{"formula": "Sr4TiO6", "sg": "R-3c", "case": "(01-12) surface", "xc": "r2SCAN", "remark": "on (01−12), C next to Sr, H to O", "DFT-r2SCAN energy of side-by-side CH4 dissociation products [eV]": -0.21}
{"formula": "HfWC2(10-14) slab", "sg": "R-3m, #166", "xc": "r2SCAN", "remark": "on (10−14), nearest to C and Hf", "DFT-r2SCAN energy of side-by-side CH4 dissociation products [eV]": 0.37}
{"formula": "LiThB4C4(001) slab", "sg": "P4/mnc, #128", "xc": "r2SCAN", "remark": "on (001), C next to Th, H to Li and Th", "DFT-r2SCAN energy of side-by-side CH4 dissociation products [eV]": -0.88}
{"formula": "ScZr3Ru4Te4(110) slab", "sg": "P-43m, #215", "xc": "r2SCAN", "remark": "on the ScZrRu2Te2 side of (110), C next to Ru and Zr, H to Ru and Sc", "DFT-r2SCAN energy of side-by-side CH4 dissociation products [eV]": -0.52}
{"formula": "Ti5Re3Ru(11-20) slab", "sg": "P3m1, #156", "xc": "r2SCAN", "remark": "on (11−20), C next to Ti, H to Re and Ti", "DFT-r2SCAN energy of side-by-side CH4 dissociation products [eV]": -1.75}
{"formula": "LaIr2Ga2(101) slab", "sg": "P4/nmm, #129", "xc": "r2SCAN", "remark": "on (101), nearest to Ir and La", "DFT-r2SCAN energy of side-by-side CH4 dissociation products [eV]": 0.01}
{"formula": "ScNiAl2(010) slab", "sg": "Cmcm, #63", "xc": "r2SCAN", "remark": "on (010), next to Al and Sc", "DFT-r2SCAN energy of side-by-side CH4 dissociation products [eV]": -0.58}
{"formula": "MgAl2SiN4(010) slab", "sg": "Pmn2_1, #31", "xc": "r2SCAN", "remark": "on (010), C next to Mg, H to N", "DFT-r2SCAN energy of side-by-side CH4 dissociation products [eV]": -0.45}
{"formula": "Mg14Rh6IrCu21(111) slab", "sg": "P1, #1", "xc": "r2SCAN", "remark": "on the IrCu20 side of (111), C next to Ir, H to Cu and Ir", "DFT-r2SCAN energy of side-by-side CH4 dissociation products [eV]": -0.08}
{"formula": "MgB2C2(100) slab", "sg": "Pbcn, #60", "xc": "r2SCAN", "remark": "on (100), C next to Mg, H to C", "DFT-r2SCAN energy of side-by-side CH4 dissociation products [eV]": -0.70}
{"formula": "RbNa2As(011) slab", "sg": "Pmmn, #59", "xc": "r2SCAN", "remark": "on (011), C next to Na and Rb, H to As", "DFT-r2SCAN energy of side-by-side CH4 dissociation products [eV]": 0.73}
{"formula": "AgCd2GaSe2S2", "sg": "Cm", "case": "(010) surface", "xc": "r2SCAN", "remark": "on (010), C next to Ga, H to S", "DFT-r2SCAN energy of side-by-side CH4 dissociation products [eV]": 0.36}
{"formula": "LuCo2B2(001) slab", "sg": "I4/mmm, #139", "xc": "r2SCAN", "remark": "on (001), nearest to B and Lu", "DFT-r2SCAN energy of side-by-side CH4 dissociation products [eV]": -0.67}
{"formula": "Co18Ni14IrCu11", "sg": "R-3m", "case": "(0001) surface", "xc": "r2SCAN", "remark": "on the IrCu3 side of (0001), C next to Ir, H to Cu and Ir", "DFT-r2SCAN energy of side-by-side CH4 dissociation products [eV]": -0.12}
{"formula": "pyrite-type Ir3Te8(10-11) slab", "sg": "R-3, #148", "xc": "r2SCAN", "remark": "on the second side of (10−11), C next to Ir, H to Ir and Te", "DFT-r2SCAN energy of side-by-side CH4 dissociation products [eV]": 0.71}
{"formula": "Sc2Pt2In", "sg": "P42/mnm", "case": "(101) surface", "xc": "r2SCAN", "remark": "on (101), nearest to Pt", "DFT-r2SCAN energy of side-by-side CH4 dissociation products [eV]": 0.23}